| formula | symmetry | system | theory | result |
|---|---|---|---|---|
| MnCo | P$\bar{6}$m2 | +1.5% uniaxial strain parallel to [0001] | DFT-LDA | electronic DOS in a window of about ±0.2 eV centered on the Fermi energy 1.267 states/eV per atom; mean Fermi speed 3.298 10⁵ m/s; total energy per atom referenced to zero strain 3.736 meV per atom; uniaxial stress (tension positive) 8.117 GPa |
| KErH$_{2}$ | P$\bar{3}$m1 | in the KLaH$_{2}$ lattice | r²SCAN | electronic DOS in a window of about ±0.2 eV centered on the Fermi energy 0.679 states/eV per atom; mean Fermi speed 1.370 10⁵ m/s; electron spin polarization in an energy window around E$_{F}$ -75.66 %; largest local magnetic moment (spin contribution) 2.848 μ_B |
| TiVP$_{2}$ | Imm2 | under biaxial strain of +2.4% in the (010) plane, other dimensions fixed | GGA-PBE | electronic DOS in a window of about ±0.2 eV centered on the Fermi energy 0.888 states/eV per atom; mean Fermi speed 1.799 10⁵ m/s; electron spin polarization in an energy window around E$_{F}$ -25.29 %; largest local magnetic moment (spin contribution) 0.264 μ_B; total energy per atom referenced to zero strain 14.97 meV per atom; average in-plane normal stress (+ tensile, − compressive) 7.134 GPa |
| BaCrSb2 | I4/mmm | - | WC | electronic DOS in a window of about ±0.2 eV centered on the Fermi energy 0.725 states/eV per atom; largest local magnetic moment (spin contribution) 3.519 μ_B |
| Cu2ZnAuCe4 | Pmmm | with the lattice vectors of Ce4AuCdCu2 | GGA-PBE | electronic DOS in a window of about ±0.2 eV centered on the Fermi energy 2.527 states/eV per atom; electron spin polarization in an energy window around E$_{F}$ 39.81 %; largest local magnetic moment (spin contribution) 0.428 μ_B |
| LiInB$_{2}$C$_{2}$ | P$\bar{3}$m1 | - | GGA-PBE | electronic DOS in a window of about ±0.2 eV centered on the Fermi energy 0.188 states/eV per atom |
| Pb3Si5 | C222 | on the lattice of Pb3Ge5 | r²SCAN | electronic DOS in a window of about ±0.2 eV centered on the Fermi energy 0.469 states/eV per atom |
| SnMoSe4 | P-6m2 | -2% biaxial strain in the (0001) plane | rev-vdW-DF2 | electronic DOS in a window of about ±0.2 eV centered on the Fermi energy 0.386 states/eV per atom; total energy per atom referenced to zero strain 6.832 meV per atom; average in-plane normal stress (+ tensile, − compressive) -2.527 GPa |